{"formula": "Ir_5 cluster on hydroxylated α-Al2O3(0001) with 15.3 bridging OH groups per nm²", "case": "lowest-energy structure found, unreacted with the surface", "xc": "rev-vdW-DF2", "remark": "the same calculation in r2SCAN+rVV10 missed its lab check; the intact adatom is only metastable", "binding energy per atom against isolated adatoms (positive if bound) [eV]": 2.87, "energy to detach one atom as an isolated adatom [eV]": 3.36}